Crystal  Symmetry  Case  Functional  Result
RbSbSe₂  C2/c  -  r2SCAN+rVV10  volume 35.4 Å³/atom
Ni₂Zn₃  P4/m  -  GGA-PBEsol  resistivity at 300 K of a square wire 8 nm wide 12.5 μΩ cm
Au₂(SO₄)₃  Cc  -  G0W0 with spin-orbit coupling  calculated band gap 3.73 eV
Na₂TiO₃  C2/c  -  r2SCAN+rVV10  volume 13.1 Å³/atom
KLiO₂  P6₃/mmc  -  r2SCAN+rVV10  volume 12.5 Å³/atom
Ba4CdSi6  P-6m2  -  GGA-PBE  energy of formation -0.37 eV/atom
Li4IrPt3  P-6m2  -  r²SCAN  net moment 0.00 μB/atom
LiMoO₃  P-1  -  r²SCAN  volume 10.6 Å³/atom
TlCrO3  Pnma  -  r2SCAN+U  energy of formation -1.61 eV/atom
LaAuSb2  P4/nmm  wavelength: 633, thickness: 10  GGA-PBEsol  least plasma energy over polarisations 2.01 eV; reflectance at 633 nm 59 %; plasmonic quality −ε1/ε2 at 633 nm 0.00; lightness L* 82; redness a* -1; yellowness b* 3
Cs₂ZrI₆  Fm-3m  -  r²SCAN  net moment 0.00 μB/atom
SiSbH  Cmc2₁  -  r2SCAN+rVV10  mean electron mass 0.30 m_e